Ge3Si3N8 (space group C2) by PBEsol → compression modulus 228 GPa